Calculated properties

compound  symmetry  system  functional  remark  result
Al8Fe4Y  I4/mmm  -  RPBE  doubtful: it includes the strain energy of another functional's geometry  formation energy -0.4 eV per atom
ordered PtSi0.25Ge0.75  Pm  -  MACE-MPA-0 (machine-learned potential)  -  lowest optical phonon at the zone centre (negative if imaginary) 27.22 cm⁻¹
NbFePb2O6  P4/mmm  -  DFT-LDA  -  magnetic moment 0.3 μB per atom
AuAg2Sb2  Aea2  -  GGA-PBEsol  -  volume 22 Å³ per atom
ZnCaTe2  R-3m  -  vdW-DF-cx  -  formation energy -0.9 eV per atom
SnCd3HgPd3  Pm  -  SevenNet-l3i5 (machine-learned potential)  -  lowest optical phonon at the zone centre (negative if imaginary) 39.04 cm⁻¹
SnHfSr2O6  Fm-3m  -  r²SCAN  doubtful: it includes the strain energy of another functional's geometry  formation energy -3.1 eV per atom
SbAsN2  -  2D sheet, +2.25% in-plane biaxial strain  LAK  -  electron affinity 2.8 eV
MnCrBa3O6  R-3c  -  r²SCAN  -  largest spin moment on one atom 4.090 μB
ZrRbCsF6  P-3m1  P-3m1 chemical order, 0% hetero-pairs  r²SCAN  doubtful: it includes the strain energy of another functional's geometry  energy relative to the P3m1 order -3.401 meV/atom
Fe5Pt2Ni3  P4/mmm  -0.5% biaxial strain in the (001) plane  PET-OMat-S (machine-learned potential)  -  energy relative to the unstrained cell 0.522 meV/atom; mean in-plane stress, positive in tension -1.383 GPa
Hg2CdTe3  C2  -  GGA-PBE  doubtful  mean electronic relative permittivity 11.76; long-wavelength refractive index (mean over directions) 3.429